Simulation summary

compound	space group	case	theory	remark	result
GdDy3Ni4	Pm	-	r²SCAN	-	bulk modulus B_0 80 GPa
K2Y3BO4N2	R-3m	-	r2SCAN0	-	calculated smallest direct gap 5.69 eV; density 4.07 g/cm3; formation energy ΔE_cp relative to the most competing phases 39 meV atom⁻¹
Sc3NbC3	Pm-3m	-	r²SCAN	-	ΔE_f -0.68 eV per atom
Y4GeSe8	F-43m	-	r2SCAN+rVV10	-	magnetization M 0.00 μB/atom
Zn3Si8N10	P2_1/m	neutral N vacancy (V_N), N-rich	r²SCAN	-	E_f 3.43 eV
Ba4CuNiTi2O12	Cm	compare: mixture	RPBE	-	DFT-RPBE band gap energy E_g 0.14 eV
MnIn2Ga8HfF36	C2	-	r²SCAN	the magnetic order is undecided	magnetization M 0.10 μB/atom
SrLaMnTaO6	P2_1	-	r2SCAN+U	-	magnetization M 0.00 μB/atom
Ni2GeTe	P3m1	-	r²SCAN	-	density 7.59 g/cm3; formation energy ΔE_cp relative to the most competing phases 19 meV atom⁻¹; cohesive energy of the solid 4.10 eV per atom; total density of states (TDOS) at E_F 0.44 per eV per atom
KMg12O10F5	P4/mmm	(201) facet	r²SCAN	-	surface energy γ 1.09 J/m^2
NbGaAlGe	I-4m2	(112) facet	r²SCAN	-	WF 4.41 eV
OsW4Te11O48	P-1	-	r2SCANh	-	ΔE_f -1.24 eV per atom